Calculated properties

Sr2Co2O5 (Pbam) by r2SCAN+U -> heat of formation -2.06 eV atom⁻¹